Simulation summary

| Crystal | Space group | Functional | Mean atomic volume [Å3/atom] |
|---|---|---|---|
| Be2Si | Fm-3m | r2SCAN meta-GGA | 12.3 |